HSE06 predicts that RuLaBa2O6 [P-1] (remark: not the ground state; doubtful) has a computed largest gap near EF of 2.215 eV. MACE-MPA-0 (machine-learned potential) gives NbCuAl [I4mm] a cell volume per atom of 15 Å3/atom. PET-OMAD-S (machine-learned potential) predicts that substitutional Sn on the Bi site (Sn_{Bi}) in BiCu2LaO2Te2 [P4mm] (substituted fraction x = 1/4) has a substitutional energy of -0.4 eV. HSE06 predicts that the (11-20) surface of CdS [R3m] (8.2 Å film) has a computed lowest direct band-gap energy E_dir of 2.762 eV. In the lab, bulk CdS (P63mc) shows a band gap of 2.4 eV (295 K). r²SCAN gives the (001) surface of CaPtSi [P213] (6.3 Å film) a density of electronic states g(E) within roughly 0.2 eV on either side of the Fermi level of 0.527 states/eV per atom. r²SCAN predicts that neutral Li at an interstitial site (Li_{i}) in cobalt(II,III) oxide (Co3O4) [Fd-3m] (periodic cell with 28 atoms) (remark: doubtful: the cell isn't fully relaxed) has a total spin magnetic moment of the cell of 12.96 μ_B and a largest local magnetic moment (spin contribution) of 2.837 μ_B. GGA-PBEsol gives a neutral F vacancy (V_{F}) (next to 1 Mn) in MnLaF5 [C2/c] (28-atom cell, chemical potentials of the pure elements) (remark: not the ground state) a formation energy E_f of 5.9 eV. GGA-PBEsol gives a (110) slab of cubic magnesium germanide (film 13.5 angstroms in thickness) an ionization potential of 3.9 eV. HSE06 predicts that AlPd4YMg2 [R-3m] has a computed band-gap energy of 0.0 eV. vdW-DF-cx predicts that a (101) slab of ZnSr4 [I4/m] (film 14.9 angstroms in thickness) has a work function of 1.0 eV. r²SCAN gives the (10-10) surface of Nb2Co3Al [P63/mmc] (4.2 Å film) a work function of 4.0 eV. GGA-PBEsol gives Al substituting for Ga (site 3 of 7) in Mg3Ga13 [Amm2] (1 in 26) a substitutional energy of 0.1 eV. r²SCAN predicts that a neutral Pt vacancy (V_{Pt}) (14-fold site) in Pt3Ti5 [P-4m2] (periodic cell with 32 atoms) has a density of electronic states g(E) within roughly 0.4 eV on either side of the Fermi level of 0.896 states/eV per atom. SevenNet-l3i5 (machine-learned potential) gives a neutral Sb vacancy (V_{Sb}) (next to 4 Ga) in AlGaSb2 [P-4m2] (48-atom cell, chemical potentials of the pure elements) (remark: doubtful) a formation energy E_f of 1.9 eV. r2SCAN+D3(BJ) predicts that the neutral Se self-interstitial (Se_{i}) in TiHf4S4Se6 [P3m1] (45-atom cell, chemical potentials of the pure elements) has a formation energy E_f of 1.9 eV. r²SCAN predicts that substitutional Pd on the Ge site (Pd_{Ge}) in cadmium germanium phosphide chalcopyrite (25% Pd-doped) has a c-axis lattice parameter of 10.94 Å, a mean distance between the dopant and its 4 nearest neighbours of 2.315 Å and a relative change in volume per atom of -0.621 %. r²SCAN gives a (110) slab of PdIrLa2 [Fm-3m] (film 5.0 angstroms in thickness) a density of electronic states g(E) within roughly 0.2 eV on either side of the Fermi level of 0.592 states/eV per atom. HSE06 gives a (001) slab of β-osmium tetraphosphide (film 18.7 angstroms in thickness) an ionization potential of 5.5 eV. GGA-PBEsol gives neutral Mn on the Co site (Mn_{Co}) in Al2Ni2PtCoMn2 [P-4m2] (periodic cell with 32 atoms) (remark: doubtful) a density of electronic states g(E) within roughly 0.4 eV on either side of the Fermi level of 0.577 states/eV per atom, a near-EF spin polarization of 10.21 %, a total spin magnetic moment of the cell of 29.74 μ_B and a largest local magnetic moment (spin contribution) of 3.189 μ_B. rVV10 predicts that neutral Cu on the C site (Cu_{C}) (site 1 of 3) in CuN3C3H4Cl [P-1] (periodic cell with 24 atoms) (remark: doubtful: the result may have an error that comes from the set-up or the analysis) has a mean outward NN displacement Δr around the defect of 0.712 Å. r2SCAN+D3(BJ)-ATM gives substitutional Ru on the Si site (Ru_{Si}) in magnesium orthosilicate (Mg2SiO4) [Cmc21] (substituted fraction x = 1/6) a substitutional energy of 5.4 eV. HSE06 gives a neutral Pt vacancy (V_{Pt}) (9-fold site) in Pt4Ca3Si2 [C2/m] (periodic cell with 27 atoms) a density of electronic states g(E) within roughly 0.4 eV on either side of the Fermi level of 0.381 states/eV per atom. vdW-DF-cx predicts that a (010) slab of lithium zirconate (Li2ZrO3) [Cmmm] (film 19.0 angstroms in thickness) (remark: doubtful: it includes the strain energy of another functional's geometry) has a surface energy per unit area of 0.8 J m⁻². r²SCAN predicts that Li2MgSiSe4 [I-42m] has an incompressibility of 39 GPa. r²SCAN predicts that hafnium oxide (HfO2) [Pbcn] has an E_form of -3.8 eV atom⁻¹. Measurements on HfO2 (phase not stated) find a formation enthalpy of -1113 kJ/mol (298 K). PET-MAD-S 1.6 (machine-learned potential) gives Sn2Ir2Ca [P4/nmm] an incompressibility of 118 GPa. r²SCAN gives L12 Tl3U a density of electronic states g(E) within roughly 0.4 eV on either side of the Fermi level of 0.586 states/eV per atom and a largest local magnetic moment (spin contribution) of 2.641 μ_B. When it is measured, the ordered moment is 1.6 μB (AuCu3 type, for U, 4.2 K, neutron diffraction). r²SCAN predicts that neutral H at an interstitial site (H_{i}) in Cd5MgS2Te4 [P1] (24-atom cell, chemical potentials of the pure elements) has a formation energy E_f of 1.8 eV. HSE06 gives the (100) surface of Cs3ReO4 [I-42m] (16.8 Å film) a computed band-gap energy of 1.9 eV. PET-OMat-S (machine-learned potential) predicts that neutral Cr on the Se site (Cr_{Se}) in CrAsSe [Pca21] (24-atom cell, chemical potentials of the pure elements) has a formation energy E_f of 3.9 eV. HISS predicts that Al6Rh2Co3Pt [Amm2] (remark: doubtful) has a near-EF spin polarization of 17.42 %. HSE06 gives a neutral Zn vacancy (V_{Zn}) (site 3 of 3) in Ga3InZn4Ca2 [P-4m2] (periodic cell with 30 atoms) a density of electronic states g(E) within roughly 0.4 eV on either side of the Fermi level of 0.317 states/eV per atom.